An unsupported 1.28-nm-thick nanosheet with (100) faces, made of orthorhombic NiSi in No. 62 ([010] transport at 300 K, 20 atomic layers, two Si-terminated surfaces with an as-cut outer Si–Ni interlayer distance of 0.87 Å) was studied in PBEsol on rescaled r2SCAN geometries (remark: not checked against measurements), where its ballistic conductance per width (Fermi level shifted by -0.2 eV) equals 10.3 G₀/nm, its ballistic conductance per width (Fermi level shifted by -0.1 eV) equals 9.99 G₀/nm, its ballistic conductance per width (Fermi level shifted by +0.1 eV) equals 7.92 G₀/nm and its ballistic conductance per width (Fermi level shifted by +0.2 eV) equals 8.56 G₀/nm.
Within r2SCAN + Landauer transport, the fcc Ag (bottom) / fcc Rh (top) interface on (111) planes (layers listed bottom to top, 13:16 commensurate supercell, up to 1.4% strain, close-packed directions misaligned by 14° between successive crystals) (remark: this method missed its lab check; an idealized interface; it has moments that may be an artifact) is found to have a specific resistance of 0.576 fΩ m², a mean electron reflection probability (incident from the lower Ag) of 16.2 %, a mean electron reflection probability (incident from the upper Rh) of 67.5 % and a Landauer conductance per area of 0.7260 ×10¹⁵ S/m².
Within scalar-relativistic MP2, a single gas-phase pair of neutral V and I atoms (lowest state found, impact parameter b = 0, vs. E_cm) (remark: not checked against measurements) is found to have a distance of closest approach (at 1000 eV) of 0.615 Å and a distance of closest approach (at 3000 eV) of 0.4335 Å.
Within r2SCAN ΔSCF on r2SCAN+rVV10 geometries, an N atom (in C4H13MoN2; bonded to 2 C and Mo; N-C 1.46 Å, N-Mo 1.90 Å) of the adsorbed product of the step O-Mo(NMe2)3* → O-MoH(NMe2)2* + MeN=CH2 (earlier: Mo(NMe2)4 binds at O-H and loses NMe2 as HNMe2) on α-cristobalite SiO2(101) with 4.9 single silanols per nm² (coverage 0.61 per nm²) (remark: not checked against measurements; not fully relaxed in its magnetic state; the product may have lower forms) is found to have a core-level N 1s binding-energy shift (relative to N bonded to 2 C and Mo in gaseous Mo(NMe2)4) of 1.05 eV, an initial-state part of the N 1s shift (relative to N bonded to 2 C and Mo in gaseous Mo(NMe2)4) of 1.66 eV and a final-state (screening) part of the N 1s shift (relative to N bonded to 2 C and Mo in gaseous Mo(NMe2)4) of -0.61 eV.